Computed values

PBE gives Y3Au3SeS5 in No. 146 (remark: doubtful: the cell and its end members may not have kept one structure) an E_mix (ref. AuYS2 and AuYSe2, both P3m1) of -15.14 meV per atom.